Relaxed structures from a DFT study of P on C's site next to Ti on Si's site in SiC (P63mc)

They can include metastable forms and reference structures, such as a clean host or a free molecule. Learned potentials proposed many of the starting structures, and made any amorphous part.

A periodic cell (C199PSi199Ti, charge +1), relaxed in r2SCAN:
400
Lattice="15.3893 0 0 -7.6947 13.3275 0 0 0 20.1545" pbc="T T T"
Si -0.001 0 -0.001
Si 3.076 0 -0.002
Si 6.155 0.001 0.001
Si 9.233 0.001 0.001
Si 12.312 0 -0.002
Si -1.539 2.666 -0.001
Si 1.538 2.666 -0.001
Si 4.617 2.665 0.001
Si 7.694 2.666 0.001
Si 10.771 2.665 0.001
Si -3.077 5.332 0.001
Si -0.001 5.332 0
Si 3.076 5.332 0.001
Si 6.156 5.331 0.001
Si 9.232 5.331 0.001
Si -4.617 7.998 -0.001
Si -1.539 7.997 0
Si 1.538 7.997 0
Si 4.616 7.998 -0.001
Si 7.694 7.999 -0.002
Si -6.157 10.663 -0.001
Si -3.079 10.662 -0.001
Si -0.001 10.661 0.001
Si 3.078 10.662 -0.001
Si 6.155 10.663 -0.001
C -0.001 0 1.887
C 3.076 0 1.885
C 6.155 0.002 1.893
C 9.233 0.002 1.893
C 12.312 0 1.885
C -1.539 2.666 1.887
C 1.538 2.666 1.887
C 4.618 2.665 1.893
C 7.694 2.666 1.893
C 10.77 2.665 1.893
C -3.078 5.332 1.889
C -0.001 5.332 1.889
C 3.077 5.332 1.889
C 6.157 5.33 1.893
C 9.231 5.33 1.893
C -4.617 7.997 1.887
C -1.539 7.997 1.889
C 1.538 7.997 1.889
C 4.616 7.997 1.887
C 7.694 7.999 1.885
C -6.157 10.663 1.887
C -3.078 10.662 1.887
C -0.001 10.662 1.889
C 3.077 10.662 1.887
C 6.155 10.663 1.887
Si -0.001 1.776 2.516
Si 3.074 1.775 2.513
Si 6.158 1.779 2.523
Si 9.23 1.779 2.523
Si 12.314 1.775 2.513
Si -1.539 4.443 2.518
Si 1.538 4.443 2.518
Si 4.614 4.444 2.516
Si 7.694 4.439 2.523
Si 10.774 4.444 2.516
Si -3.078 7.109 2.518
Si -0.001 7.108 2.519
Si 3.077 7.109 2.518
Si 6.155 7.112 2.513
Si 9.233 7.112 2.513
Si -4.618 9.774 2.516
Si -1.54 9.773 2.518
Si 1.539 9.773 2.518
Si 4.617 9.774 2.516
Si 7.694 9.775 2.516
Si -6.157 12.439 2.516
Si -3.082 12.438 2.513
Si -0.001 12.437 2.516
Si 3.081 12.438 2.513
Si 6.156 12.439 2.516
C -0.001 1.776 4.41
C 3.072 1.774 4.407
C 6.159 1.78 4.434
C 9.229 1.78 4.434
C 12.316 1.774 4.407
C -1.539 4.442 4.414
C 1.538 4.442 4.414
C 4.614 4.444 4.412
C 7.694 4.439 4.434
C 10.774 4.444 4.412
C -3.079 7.109 4.414
C -0.001 7.108 4.414
C 3.077 7.109 4.414
C 6.156 7.115 4.407
C 9.233 7.115 4.407
C -4.619 9.775 4.41
C -1.54 9.774 4.414
C 1.539 9.774 4.414
C 4.618 9.775 4.41
C 7.694 9.776 4.412
C -6.158 12.439 4.412
C -3.084 12.437 4.407
C -0.001 12.437 4.412
C 3.083 12.437 4.407
C 6.157 12.439 4.412
Si -0.001 0 5.034
Si -1.536 2.665 5.032
Si 1.535 2.665 5.032
Si 4.603 2.664 5.022
Si 10.786 2.664 5.022
Si -3.075 5.333 5.035
Si -0.001 5.332 5.036
Si 3.074 5.333 5.035
Si 6.15 5.344 5.022
Si 9.239 5.344 5.022
Si -4.616 8.001 5.032
Si -1.539 7.997 5.036
Si 1.538 7.997 5.036
Si 4.615 8.001 5.032
Si 7.694 8.002 5.032
Si -6.157 10.663 5.034
Si -3.081 10.66 5.032
Si -0.001 10.659 5.035
Si 3.08 10.66 5.032
Si 6.156 10.663 5.034
Si -4.621 13.326 5.032
Si -1.548 13.317 5.022
Si 1.547 13.317 5.022
Si 4.62 13.326 5.032
Si 7.694 2.666 5.064
C -0.001 -0.001 6.925
C -1.532 2.663 6.921
C 1.531 2.663 6.921
C 4.587 2.658 6.905
C 10.802 2.658 6.905
C -3.076 5.333 6.927
C -0.001 5.331 6.926
C 3.075 5.333 6.927
C 6.147 5.361 6.905
C 9.241 5.361 6.905
C -4.616 8.005 6.921
C -1.54 7.997 6.926
C 1.538 7.997 6.926
C 4.615 8.005 6.921
C 7.694 8.001 6.924
C -6.158 10.663 6.925
C -3.085 10.658 6.921
C -0.001 10.659 6.927
C 3.084 10.658 6.921
C 6.157 10.663 6.925
C -4.621 13.326 6.924
C -1.561 13.306 6.905
C 1.56 13.306 6.905
C 4.62 13.326 6.924
C 7.694 2.666 7.048
Si 7.694 0.767 7.52
Si 6.05 3.615 7.52
Si 9.338 3.615 7.52
Si 1.534 0.888 7.556
Si 4.607 0.883 7.551
Si 10.782 0.883 7.551
Si 13.854 0.888 7.556
Si -0.001 3.555 7.555
Si 3.053 3.556 7.557
Si 12.335 3.556 7.557
Si -1.536 6.222 7.557
Si 1.535 6.222 7.557
Si 4.603 6.24 7.557
Si 7.694 6.231 7.551
Si 10.786 6.24 7.557
Si -3.078 8.885 7.555
Si -0.001 8.881 7.557
Si 3.077 8.885 7.555
Si 6.154 8.89 7.556
Si 9.234 8.89 7.556
Si -4.62 11.548 7.556
Si -1.55 11.529 7.557
Si 1.549 11.529 7.557
Si 4.619 11.548 7.556
Si 7.694 11.551 7.556
C 7.694 0.686 9.397
C 4.614 0.887 9.45
C 10.774 0.888 9.45
Ti 7.694 2.666 9.357
C -0.001 3.557 9.449
C 5.979 3.656 9.397
C 9.409 3.656 9.397
C 7.694 6.223 9.45
C -3.076 8.884 9.449
C 3.075 8.884 9.449
C 1.535 0.888 9.453
C 13.853 0.888 9.453
C 3.039 3.555 9.451
C 12.349 3.555 9.451
C -1.535 6.222 9.452
C 1.534 6.222 9.452
C 4.597 6.253 9.451
C 10.791 6.253 9.451
C -0.001 8.881 9.452
C 6.154 8.889 9.453
C 9.234 8.889 9.453
C -4.62 11.548 9.453
C -1.558 11.518 9.451
C 1.557 11.518 9.451
C 4.619 11.548 9.453
C 7.694 11.551 9.453
Si -1.521 2.664 10.077
Si 1.52 2.664 10.077
Si 4.566 2.667 10.074
Si 10.822 2.667 10.074
Si -3.07 5.336 10.075
Si -0.001 5.332 10.076
Si 3.069 5.336 10.075
Si 6.129 5.374 10.074
Si 9.259 5.374 10.074
Si -4.61 8.013 10.077
Si -1.539 7.996 10.076
Si 1.537 7.996 10.076
Si 4.609 8.013 10.077
Si 7.694 8.007 10.076
Si -3.089 10.648 10.077
Si 3.088 10.648 10.077
Si -0.001 10.653 10.075
Si 6.158 10.664 10.078
Si 9.23 10.664 10.078
Si -4.626 13.323 10.076
Si -1.564 13.284 10.074
Si 1.563 13.284 10.074
Si 4.625 13.323 10.076
Si 7.694 13.325 10.078
P 7.694 2.666 11.75
C -0.001 0 11.968
C -1.522 2.667 11.967
C 1.521 2.667 11.967
C 4.56 2.668 11.967
C 10.829 2.668 11.967
C -3.074 5.334 11.966
C -0.001 5.333 11.965
C 3.073 5.334 11.966
C 6.125 5.379 11.967
C 9.263 5.38 11.967
C -4.608 8.012 11.967
C -1.538 7.996 11.965
C 1.537 7.996 11.965
C 4.607 8.012 11.967
C 7.694 8.005 11.968
C -3.087 10.647 11.967
C 3.085 10.647 11.967
C -6.157 10.663 11.968
C -0.001 10.657 11.966
C 6.156 10.663 11.968
C -4.624 13.324 11.968
C -1.566 13.278 11.967
C 1.565 13.278 11.967
C 4.623 13.324 11.968
Si 5.987 1.68 12.641
Si 9.402 1.68 12.641
Si -0.001 1.775 12.603
Si 3.037 1.775 12.602
Si 12.351 1.775 12.602
Si -1.534 4.444 12.598
Si 1.533 4.444 12.598
Si 4.604 4.45 12.606
Si 10.784 4.45 12.606
Si 7.694 4.638 12.641
Si -3.075 7.112 12.598
Si -0.001 7.108 12.597
Si 3.074 7.112 12.598
Si 6.137 7.145 12.602
Si 9.251 7.145 12.602
Si -4.619 9.775 12.603
Si -1.541 9.769 12.598
Si 1.54 9.769 12.598
Si 4.618 9.775 12.603
Si 7.694 9.78 12.6
Si -6.162 12.436 12.6
Si -3.101 12.406 12.602
Si -0.001 12.425 12.606
Si 3.1 12.406 12.602
Si 6.161 12.436 12.6
C -0.001 1.776 14.497
C 3.07 1.776 14.496
C 6.135 1.766 14.507
C 9.253 1.766 14.507
C 12.319 1.776 14.496
C -1.539 4.443 14.494
C 1.538 4.443 14.494
C 4.616 4.443 14.498
C 10.772 4.443 14.498
C 7.694 4.466 14.507
C -3.078 7.109 14.494
C -0.001 7.108 14.493
C 3.077 7.109 14.494
C 6.153 7.116 14.496
C 9.236 7.116 14.496
C -4.618 9.775 14.497
C -1.54 9.773 14.494
C 1.539 9.773 14.494
C 4.617 9.775 14.497
C 7.694 9.776 14.494
C -6.158 12.438 14.494
C -3.083 12.434 14.496
C -0.001 12.439 14.498
C 3.082 12.434 14.496
C 6.157 12.438 14.494
Si -0.001 0 15.12
Si -1.535 2.667 15.122
Si 1.534 2.667 15.122
Si 4.601 2.669 15.131
Si 7.694 2.666 15.096
Si 10.787 2.669 15.131
Si -3.075 5.334 15.12
Si -0.001 5.333 15.118
Si 3.073 5.334 15.12
Si 6.145 5.343 15.131
Si 9.243 5.343 15.131
Si -4.614 8 15.122
Si -1.538 7.996 15.118
Si 1.537 7.996 15.118
Si 4.613 8 15.122
Si 7.694 8.002 15.121
Si -6.157 10.663 15.12
Si -3.08 10.658 15.122
Si -0.001 10.658 15.12
Si 3.079 10.658 15.122
Si 6.156 10.663 15.12
Si -4.622 13.325 15.121
Si -1.545 13.313 15.131
Si 1.544 13.313 15.131
Si 4.621 13.325 15.121
C -0.001 0 17.007
C 3.077 0 17.007
C 12.312 0 17.007
C -1.539 2.667 17.009
C 1.538 2.667 17.009
C 4.613 2.666 17.012
C 7.694 2.666 16.99
C 10.775 2.666 17.012
C -3.078 5.332 17.008
C -0.001 5.332 17.006
C 3.077 5.332 17.008
C 6.153 5.334 17.012
C 9.235 5.334 17.012
C -4.616 7.997 17.009
C -1.539 7.997 17.006
C 1.538 7.997 17.006
C 4.615 7.997 17.009
C 7.694 7.998 17.007
C -6.156 10.663 17.007
C -3.078 10.661 17.009
C -0.001 10.662 17.008
C 3.077 10.661 17.009
C 6.155 10.663 17.007
C -1.541 13.325 17.012
C 1.539 13.325 17.012
Si 1.537 0.889 17.638
Si 4.614 0.888 17.64
Si 7.694 0.889 17.635
Si 10.774 0.888 17.64
Si 13.851 0.889 17.638
Si -0.001 3.556 17.639
Si 3.075 3.556 17.641
Si 6.155 3.554 17.635
Si 9.233 3.554 17.635
Si 12.314 3.556 17.641
Si -1.538 6.221 17.638
Si 1.537 6.221 17.638
Si 4.613 6.221 17.641
Si 7.694 6.222 17.64
Si 10.775 6.221 17.641
Si -3.077 8.885 17.639
Si -0.001 8.884 17.638
Si 3.076 8.885 17.639
Si 6.155 8.886 17.638
Si 9.234 8.886 17.638
Si -4.618 11.55 17.638
Si -1.539 11.548 17.641
Si 1.538 11.548 17.641
Si 4.617 11.55 17.638
Si 7.694 11.551 17.637
C 1.538 0.889 19.531
C 4.616 0.889 19.533
C 7.694 0.891 19.531
C 10.772 0.889 19.533
C 13.85 0.889 19.531
C -0.001 3.555 19.532
C 3.078 3.555 19.535
C 6.157 3.554 19.531
C 9.232 3.554 19.531
C 12.311 3.555 19.535
C -1.539 6.22 19.532
C 1.538 6.22 19.532
C 4.616 6.219 19.535
C 7.694 6.22 19.533
C 10.772 6.219 19.535
C -3.078 8.885 19.532
C -0.001 8.885 19.532
C 3.077 8.885 19.532
C 6.155 8.886 19.531
C 9.234 8.886 19.531
C -4.617 11.55 19.531
C -1.539 11.551 19.535
C 1.538 11.551 19.535
C 4.616 11.55 19.531
C 7.694 11.551 19.531

A periodic cell (C199PSi199Ti, net moment 1 μB), relaxed in r2SCAN:
400
Lattice="15.3893 0 0 -7.6947 13.3275 0 0 0 20.1545" pbc="T T T"
Si 0 0 -0.001
Si 3.076 -0.001 -0.002
Si 6.155 0.002 0.001
Si 9.233 0.001 0.001
Si 12.312 -0.001 -0.002
Si -1.538 2.666 0
Si 1.538 2.666 0
Si 4.617 2.665 0.001
Si 7.694 2.666 0.002
Si 10.772 2.665 0.001
Si -3.077 5.332 0.002
Si 0 5.332 0.001
Si 3.076 5.332 0.002
Si 6.156 5.331 0.001
Si 9.233 5.331 0.001
Si -4.616 7.997 0
Si -1.539 7.997 0.001
Si 1.538 7.997 0.001
Si 4.615 7.997 0
Si 7.694 7.998 -0.001
Si -6.156 10.662 -0.001
Si -3.078 10.661 0
Si 0 10.662 0.002
Si 3.077 10.661 0
Si 6.155 10.662 -0.001
C 0 0 1.886
C 3.076 -0.001 1.884
C 6.155 0.002 1.891
C 9.233 0.002 1.891
C 12.313 -0.001 1.884
C -1.538 2.666 1.886
C 1.537 2.666 1.886
C 4.618 2.665 1.89
C 7.694 2.666 1.89
C 10.771 2.665 1.89
C -3.077 5.332 1.889
C 0 5.332 1.889
C 3.076 5.332 1.889
C 6.157 5.33 1.891
C 9.232 5.33 1.891
C -4.616 7.997 1.887
C -1.539 7.997 1.889
C 1.538 7.997 1.889
C 4.616 7.997 1.887
C 7.694 7.998 1.885
C -6.156 10.662 1.887
C -3.078 10.661 1.886
C 0 10.662 1.889
C 3.078 10.661 1.886
C 6.156 10.662 1.887
Si 0 1.776 2.517
Si 3.075 1.775 2.513
Si 6.159 1.78 2.525
Si 9.23 1.78 2.525
Si 12.314 1.775 2.513
Si -1.539 4.443 2.519
Si 1.538 4.443 2.519
Si 4.615 4.444 2.517
Si 7.694 4.439 2.525
Si 10.774 4.444 2.517
Si -3.078 7.109 2.519
Si 0 7.108 2.52
Si 3.077 7.109 2.519
Si 6.156 7.111 2.514
Si 9.233 7.111 2.514
Si -4.618 9.774 2.517
Si -1.539 9.774 2.519
Si 1.539 9.774 2.519
Si 4.617 9.774 2.517
Si 7.694 9.774 2.517
Si -6.157 12.438 2.517
Si -3.081 12.438 2.514
Si 0 12.438 2.518
Si 3.08 12.438 2.514
Si 6.156 12.438 2.517
C 0 1.775 4.41
C 3.071 1.773 4.403
C 6.158 1.78 4.427
C 9.231 1.78 4.427
C 12.318 1.773 4.403
C -1.539 4.442 4.414
C 1.538 4.442 4.414
C 4.614 4.444 4.41
C 7.694 4.438 4.427
C 10.774 4.444 4.41
C -3.078 7.109 4.414
C 0 7.108 4.415
C 3.077 7.109 4.414
C 6.156 7.114 4.405
C 9.233 7.114 4.405
C -4.619 9.774 4.41
C -1.54 9.774 4.414
C 1.539 9.774 4.414
C 4.618 9.774 4.41
C 7.694 9.774 4.412
C -6.158 12.438 4.411
C -3.084 12.436 4.404
C 0 12.438 4.411
C 3.084 12.436 4.404
C 6.157 12.438 4.411
Si 0 -0.001 5.035
Si -1.537 2.663 5.034
Si 1.536 2.663 5.034
Si 4.604 2.662 5.023
Si 10.785 2.662 5.023
Si -3.077 5.331 5.038
Si 0 5.331 5.038
Si 3.077 5.331 5.038
Si 6.152 5.341 5.024
Si 9.236 5.341 5.024
Si -4.617 7.999 5.034
Si -1.539 7.997 5.038
Si 1.539 7.997 5.038
Si 4.617 7.999 5.034
Si 7.694 7.999 5.034
Si -6.157 10.662 5.036
Si -3.081 10.661 5.034
Si 0 10.662 5.038
Si 3.08 10.661 5.034
Si 6.156 10.662 5.036
Si -4.62 13.326 5.033
Si -1.548 13.32 5.026
Si 1.547 13.32 5.026
Si 4.62 13.325 5.033
Si 7.694 2.663 5.078
C -1.532 2.662 6.921
C 1.532 2.662 6.921
C 4.587 2.658 6.898
C 10.802 2.658 6.898
C -3.076 5.332 6.928
C 0 5.331 6.926
C 3.075 5.332 6.928
C 6.148 5.358 6.902
C 9.24 5.358 6.902
C -4.616 8.003 6.921
C -1.539 7.997 6.926
C 1.539 7.997 6.926
C 4.616 8.003 6.921
C 7.694 7.998 6.924
C -3.084 10.658 6.921
C 0 10.661 6.928
C 3.083 10.658 6.921
C 6.157 10.662 6.925
C 9.232 10.662 6.925
C -4.622 13.326 6.923
C -1.563 13.308 6.9
C 1.562 13.307 6.9
C 4.621 13.326 6.923
C 7.694 13.325 6.924
C 7.695 2.653 7.018
Si 7.694 0.783 7.538
Si 4.613 0.886 7.549
Si 10.776 0.886 7.549
Si 6.066 3.606 7.526
Si 9.323 3.606 7.527
Si 1.536 0.887 7.555
Si 13.853 0.887 7.555
Si 0 3.553 7.555
Si 3.06 3.552 7.557
Si 12.328 3.552 7.557
Si -1.537 6.221 7.558
Si 1.537 6.221 7.558
Si 4.608 6.234 7.558
Si 7.694 6.219 7.552
Si 10.78 6.234 7.558
Si -3.079 8.886 7.555
Si 0 8.884 7.558
Si 3.078 8.886 7.555
Si 6.156 8.886 7.556
Si 9.233 8.886 7.556
Si -4.619 11.549 7.555
Si -1.549 11.539 7.558
Si 1.548 11.539 7.558
Si 4.618 11.549 7.555
Si 7.694 11.55 7.556
C 7.695 0.654 9.366
C 4.615 0.886 9.449
C 10.774 0.886 9.449
Ti 7.692 2.722 9.412
C 0 3.556 9.45
C 5.932 3.67 9.377
C 9.456 3.67 9.376
C 7.694 6.215 9.449
C -3.076 8.884 9.45
C 3.076 8.884 9.45
C 1.535 0.886 9.453
C 13.854 0.886 9.453
C 3.031 3.552 9.453
C 12.358 3.552 9.453
C -1.535 6.222 9.453
C 1.534 6.222 9.453
C 4.595 6.258 9.453
C 10.793 6.258 9.453
C 0 8.88 9.452
C 6.156 8.887 9.453
C 9.233 8.887 9.453
C -4.621 11.547 9.453
C -1.562 11.514 9.452
C 1.561 11.514 9.452
C 4.62 11.547 9.452
C 7.694 11.549 9.453
Si -1.52 2.664 10.076
Si 1.519 2.664 10.076
Si 4.567 2.669 10.071
Si 10.822 2.669 10.07
Si -3.072 5.334 10.072
Si 0 5.331 10.074
Si 3.071 5.334 10.072
Si 6.126 5.36 10.07
Si 9.263 5.359 10.069
Si -4.608 8.012 10.076
Si -1.539 7.997 10.074
Si 1.538 7.997 10.074
Si 4.608 8.012 10.076
Si 7.694 7.998 10.074
Si -3.087 10.648 10.075
Si 3.086 10.648 10.075
Si 0 10.657 10.071
Si 6.158 10.662 10.076
Si 9.231 10.662 10.076
Si -4.62 13.324 10.073
Si -1.542 13.291 10.064
Si 1.542 13.291 10.064
Si 4.619 13.324 10.073
Si 7.694 13.324 10.076
P 7.694 2.678 11.77
C -1.521 2.665 11.968
C 1.52 2.665 11.968
C 4.558 2.666 11.97
C 10.831 2.666 11.97
C -3.074 5.333 11.966
C 0 5.333 11.965
C 3.073 5.333 11.966
C 6.125 5.379 11.969
C 9.264 5.379 11.969
C -4.607 8.012 11.967
C -1.538 7.996 11.965
C 1.537 7.996 11.965
C 4.607 8.012 11.967
C 7.694 8.003 11.968
C -3.087 10.647 11.967
C 3.086 10.647 11.967
C -6.157 10.662 11.968
C 0 10.658 11.965
C 6.156 10.662 11.968
C -7.695 13.326 11.968
C -4.624 13.323 11.968
C -1.566 13.279 11.966
C 1.565 13.279 11.966
C 4.623 13.323 11.968
Si 5.992 1.681 12.64
Si 9.397 1.682 12.64
Si 0 1.775 12.602
Si 3.039 1.775 12.601
Si 12.35 1.775 12.601
Si -1.535 4.443 12.596
Si 1.534 4.443 12.596
Si 4.606 4.448 12.604
Si 10.782 4.448 12.604
Si 7.694 4.637 12.649
Si -3.075 7.111 12.596
Si 0 7.108 12.595
Si 3.074 7.111 12.596
Si 6.137 7.141 12.599
Si 9.252 7.141 12.599
Si -4.618 9.775 12.601
Si -1.54 9.771 12.595
Si 1.54 9.771 12.595
Si 4.617 9.775 12.601
Si 7.694 9.778 12.597
Si -6.16 12.436 12.597
Si -3.097 12.408 12.598
Si 0 12.43 12.601
Si 3.097 12.408 12.598
Si 6.16 12.436 12.597
C 0 1.776 14.497
C 3.069 1.776 14.498
C 6.134 1.767 14.512
C 9.255 1.767 14.511
C 12.32 1.776 14.498
C -1.539 4.443 14.494
C 1.538 4.443 14.494
C 4.617 4.444 14.5
C 10.772 4.444 14.5
C 7.694 4.474 14.519
C -3.078 7.109 14.494
C 0 7.108 14.492
C 3.077 7.109 14.494
C 6.152 7.117 14.497
C 9.237 7.117 14.497
C -4.618 9.775 14.497
C -1.54 9.774 14.493
C 1.539 9.774 14.493
C 4.617 9.775 14.497
C 7.694 9.776 14.494
C -6.158 12.438 14.494
C -3.083 12.434 14.496
C 0 12.44 14.498
C 3.083 12.434 14.496
C 6.157 12.438 14.494
Si 0 -0.001 15.118
Si -1.535 2.667 15.121
Si 1.534 2.667 15.121
Si 4.602 2.668 15.13
Si 7.694 2.669 15.095
Si 10.787 2.668 15.13
Si -3.075 5.333 15.119
Si 0 5.332 15.116
Si 3.074 5.333 15.119
Si 6.146 5.345 15.133
Si 9.243 5.345 15.133
Si -4.614 8.001 15.12
Si -1.538 7.997 15.116
Si 1.538 7.997 15.116
Si 4.613 8.001 15.12
Si 7.694 8.002 15.119
Si -6.157 10.663 15.118
Si -3.079 10.659 15.12
Si 0 10.66 15.118
Si 3.078 10.659 15.12
Si 6.156 10.663 15.118
Si -4.621 13.325 15.119
Si -1.544 13.315 15.129
Si 1.544 13.315 15.129
Si 4.621 13.325 15.119
C 0 0 17.006
C 3.077 0 17.007
C 12.312 0 17.007
C -1.538 2.667 17.009
C 1.538 2.667 17.009
C 4.612 2.667 17.013
C 7.694 2.667 16.992
C 10.776 2.667 17.013
C -3.077 5.332 17.008
C 0 5.332 17.006
C 3.076 5.332 17.008
C 6.152 5.335 17.015
C 9.237 5.335 17.015
C -4.615 7.997 17.009
C -1.539 7.997 17.006
C 1.538 7.997 17.006
C 4.615 7.997 17.009
C 7.694 7.998 17.007
C -6.156 10.662 17.006
C -3.078 10.662 17.008
C 0 10.662 17.007
C 3.077 10.662 17.008
C 6.156 10.662 17.006
C -1.54 13.325 17.012
C 1.54 13.325 17.012
Si 1.538 0.889 17.637
Si 4.614 0.888 17.64
Si 7.694 0.89 17.635
Si 10.774 0.888 17.64
Si 13.851 0.889 17.637
Si 0 3.556 17.638
Si 3.075 3.556 17.641
Si 6.155 3.555 17.635
Si 9.233 3.555 17.635
Si 12.314 3.556 17.641
Si -1.538 6.221 17.637
Si 1.537 6.221 17.637
Si 4.613 6.222 17.642
Si 7.694 6.222 17.641
Si 10.776 6.222 17.642
Si -3.077 8.885 17.638
Si 0 8.885 17.637
Si 3.076 8.885 17.638
Si 6.155 8.886 17.637
Si 9.234 8.886 17.637
Si -4.617 11.55 17.637
Si -1.539 11.548 17.641
Si 1.538 11.548 17.641
Si 4.617 11.55 17.637
Si 7.694 11.551 17.637
C 1.538 0.889 19.531
C 4.616 0.889 19.533
C 7.694 0.891 19.53
C 10.773 0.889 19.533
C 13.851 0.889 19.531
C 0 3.556 19.531
C 3.077 3.555 19.534
C 6.157 3.554 19.531
C 9.232 3.554 19.531
C 12.311 3.555 19.534
C -1.539 6.22 19.532
C 1.538 6.22 19.532
C 4.615 6.22 19.535
C 7.694 6.22 19.533
C 10.773 6.22 19.535
C -3.077 8.885 19.531
C 0 8.885 19.532
C 3.076 8.885 19.531
C 6.155 8.885 19.531
C 9.234 8.885 19.531
C -4.617 11.55 19.531
C -1.539 11.551 19.534
C 1.538 11.551 19.534
C 4.616 11.55 19.531
C 7.694 11.551 19.531
